Computed values

r2SCAN on HSE06 geometries predicts that a defect pair of a Hf-for-La substitution and a missing O atom in hexagonal lanthanum(III) oxide [No. 164] (charge 0, spin 1/2, on the O site with 4 La at a mean 2.39 Å, about Cs symmetry, nucleus: La with 6 O at 2.34 to 2.76 Å, 3.86 Å from the atom with the most spin) (remark: hardly checked against measurements for such a metal; this charge is never the stable one; the orbital term is left out, and may be large; the isotropic part lacks core polarization) has an isotropic part of the ¹³⁹La hyperfine tensor of 133 MHz and a ¹³⁹La dipolar hyperfine term A_dip (A∥ = A_iso + 2A_dip) of 14.6 MHz.